| Compound | System | Theory | ⁶⁹Ga quadrupole coupling constant [MHz] | Local spin population from Voronoi analysis [electrons] |
|---|---|---|---|---|
| gallium nitride (GaN) | pair made of a substitutional Sn impurity at the Ga site and a substitutional Fe impurity at the Ga site (Sn_Ga–Fe_Ga), charge 0, spin 2, about Cs symmetry, nucleus: Ga with 4 N at 1.92 to 1.96 Å, 3.08 Å from the atom with the most spin, mean of 2 alike | PBEsol on HSE06 geometries | -6.50 | 0.009 |